Task: estimate the harmonic transition-state theory on optB88-vdW//rev-vdW-DF2 result for the reaction SiH2I2* → SiHI2* + H* on Si-terminated PtSi(011) (axes b < a < c) precovered with 3.8 CH2CHCH2 per nm² (in-plane cell area 1.58 nm²) (remark: the same calculation in rev-vdW-DF2 missed its lab check on clean surfaces' barriers; the barrier may be too high, as the path starts above the reactants' lowest state; the layer rearranges into a higher form than its reference, and a lower one may exist).
Answer: log10 of the forward rate constant in s⁻¹ (200 °C) 3.1, log10 of the forward rate constant in s⁻¹ (300 °C) 4.8, log10 of the forward rate constant in s⁻¹ (400 °C) 5.9, log10 of the backward rate constant in s⁻¹ (300 °C, per site at unit coverages) -1.8 and log10 of the reaction probability per collision from the gas (300 °C, if the layer doesn't block it) -6.3

Task: estimate the harmonic transition-state theory on RPBE//rev-vdW-DF2 result for SiCl<sub>4</sub>* → SiCl<sub>3</sub>* + Cl* on Si-terminated C54-TiSi<sub>2</sub>(111) with 5.9 I/nm² preadsorbed (in-plane cell area 1.36 nm²) (remark: the layer has a lower arrangement that the search missed; the barrier may be too high, as the path starts above the reactants' lowest state; the layer rearranges into a higher form than its reference, and a lower one may exist; DFT didn't follow the whole path; may be too fast, as any rise to the separated fragments isn't counted; the reactant is unbound in this method, so this means little).
Answer: log10 of the forward rate constant in s⁻¹ (200 °C) -15.4, log10 of the forward rate constant in s⁻¹ (300 °C) -10.6 and log10 of the forward rate constant in s⁻¹ (400 °C) -7.2

Task: estimate the harmonic transition-state theory on rev-vdW-DF2 result for HCOO* dissociation to CO<sub>2</sub>* + H* at the (100) surface of rhodium (remark: this method missed its lab check on barriers).
Answer: log10 of the forward rate constant in s⁻¹ (200 °C) 7.5, log10 of the forward rate constant in s⁻¹ (300 °C) 8.4, log10 of the forward rate constant in s⁻¹ (400 °C) 9.0 and log10 of the backward rate constant in s⁻¹ (300 °C, per site at unit coverages) 7.5

Task: estimate the harmonic transition-state theory on rev-vdW-DF2 result for the splitting of adsorbed CCHCHCHC into adsorbed CCHCCHC and one hydrogen adatom on the silicon-terminated (210) face of TiSi (axis lengths b < c < a) (remark: this method missed its lab check on barriers).
Answer: log10 of the forward rate constant in s⁻¹ (200 °C) 2.8, log10 of the forward rate constant in s⁻¹ (300 °C) 4.6, log10 of the forward rate constant in s⁻¹ (400 °C) 5.9 and log10 of the backward rate constant in s⁻¹ (300 °C, per site at unit coverages) 6.2

Q: What does harmonic transition-state theory on rev-vdW-DF2 give for the reaction Cu(cyclo[CCHCHCHCH])* → Cu* + cyclo[CCHCHCHCH]* on Al/Cu-terminated η2-CuAl(001) (axes b < c < a) (remark: this method missed its lab check on barriers)?
A: The log10 of the forward rate constant in s⁻¹ (200 °C) is 7.6, the log10 of the forward rate constant in s⁻¹ (300 °C) is 8.5, the log10 of the forward rate constant in s⁻¹ (400 °C) is 9.1 and the log10 of the backward rate constant in s⁻¹ (300 °C, per site at unit coverages) is 8.4.

Task: estimate the harmonic transition-state theory on optB88-vdW//rev-vdW-DF2 result for the reaction Ru(EtCp)(dmpd)* → Ru(dmpd)* + (EtCp)* on Ru(10-15) precovered with 1.2 dmpd per nm² (1.69 nm² cell, dmpd: 2,4-dimethylpentadienyl) (remark: the same calculation in rev-vdW-DF2 missed its lab check on clean surfaces' barriers; the barrier may be far too high, as the path may not begin at the reactant's lowest pose; may be too fast, as any rise to the separated fragments isn't counted).
Answer: log10 of the forward rate constant in s⁻¹ (200 °C) 7.4, log10 of the forward rate constant in s⁻¹ (300 °C) 8.4, log10 of the forward rate constant in s⁻¹ (400 °C) 9.1 and log10 of the reaction probability per collision from the gas (300 °C, if the layer doesn't block it) 0.0

Q: What does harmonic transition-state theory on optB88-vdW//rev-vdW-DF2 give for SiBr<sub>2</sub>CH<sub>3</sub>(ads) → CH<sub>3</sub>(ads) + SiBr<sub>2</sub>(ads) on Mo<sub>5</sub>Si<sub>3</sub>(110) with Si termination (remark: the same calculation in rev-vdW-DF2 missed its lab check on barriers)?
A: The log10 of the forward rate constant in s⁻¹ (200 °C) is -0.2, the log10 of the forward rate constant in s⁻¹ (300 °C) is 2.1, the log10 of the forward rate constant in s⁻¹ (400 °C) is 3.7 and the log10 of the backward rate constant in s⁻¹ (300 °C, per site at unit coverages) is 0.6.

Task: estimate the harmonic transition-state theory on optB88-vdW//rev-vdW-DF2 result for the reaction CH2OH* → CH2* + OH* on Co/Si-terminated CoSi2(110) (remark: the same calculation in rev-vdW-DF2 missed its lab check on barriers).
Answer: log10 of the forward rate constant in s⁻¹ (200 °C) 9.6, log10 of the forward rate constant in s⁻¹ (300 °C) 10.2, log10 of the forward rate constant in s⁻¹ (400 °C) 10.7 and log10 of the backward rate constant in s⁻¹ (300 °C, per site at unit coverages) -3.4

Task: estimate the harmonic transition-state theory on r²SCAN+rVV10//rev-vdW-DF2 result for the reaction Ir(MeCp)(cod)* → Ir(cod)* + (MeCp)* on Ir(111) precovered with 3.7 NH per nm² (1.61 nm² cell, cod: 1,5-cyclooctadiene) (remark: the same calculation in rev-vdW-DF2 missed its lab check on clean surfaces' barriers; the layer has a lower arrangement that the search missed; the barrier may be too high, as the path starts above the reactants' lowest state; the search may have missed a lower arrangement of the layer; the saddle is mainly another motion than the bond's breaking; may be too fast, as any rise to the separated fragments isn't counted).
Answer: log10 of the forward rate constant in s⁻¹ (200 °C) -1.9, log10 of the forward rate constant in s⁻¹ (300 °C) 0.7, log10 of the forward rate constant in s⁻¹ (400 °C) 2.5 and log10 of the reaction probability per collision from the gas (300 °C, if the layer doesn't block it) -6.1

Q: What does harmonic transition-state theory on optB88-vdW//rev-vdW-DF2 give for WOF<sub>4</sub>_ads + Si(CH<sub>3</sub>)<sub>3</sub>_ads → WOF<sub>3</sub>_ads + SiF(CH<sub>3</sub>)<sub>3</sub>_ads over W(110) (remark: the same calculation in rev-vdW-DF2 missed its lab check on barriers; the path may rise further; a lower minimum lies just before the saddle; only an estimate, as no saddle converged; further bonds break past the saddle)?
A: The log10 of the forward rate constant in s⁻¹ (200 °C, per site at unit coverages) is 1.0, the log10 of the forward rate constant in s⁻¹ (300 °C, per site at unit coverages) is 3.0 and the log10 of the forward rate constant in s⁻¹ (400 °C, per site at unit coverages) is 4.5.

Q: What does harmonic transition-state theory on optB88-vdW//rev-vdW-DF2 give for CH<sub>3</sub>CH(CH<sub>3</sub>)NCHCH<sub>3</sub>* → CH<sub>3</sub>CH(CH<sub>3</sub>)NCCH<sub>3</sub>* + H* on the Ni/Si-terminated NiSi(010) surface (lattice parameters b < a < c) (remark: the same calculation in rev-vdW-DF2 missed its lab check on barriers)?
A: The log10 of the forward rate constant in s⁻¹ (200 °C) is 6.8, the log10 of the forward rate constant in s⁻¹ (300 °C) is 7.9, the log10 of the forward rate constant in s⁻¹ (400 °C) is 8.8, the log10 of the backward rate constant in s⁻¹ (300 °C, per site at unit coverages) is 6.2 and the log10 of the reaction probability per collision from the gas (300 °C) is 0.0.

Q: What does harmonic transition-state theory on r²SCAN+rVV10//rev-vdW-DF2 give for loss of one H atom from adsorbed CH<sub>2</sub>CH to the surface, forming CH<sub>2</sub>C* and H*, on Al-terminated NiAl(100) (remark: the same calculation in rev-vdW-DF2 missed its lab check on barriers)?
A: The log10 of the forward rate constant in s⁻¹ (200 °C) is -1.2, the log10 of the forward rate constant in s⁻¹ (300 °C) is 1.4, the log10 of the forward rate constant in s⁻¹ (400 °C) is 3.2 and the log10 of the backward rate constant in s⁻¹ (300 °C, per site at unit coverages) is 2.3.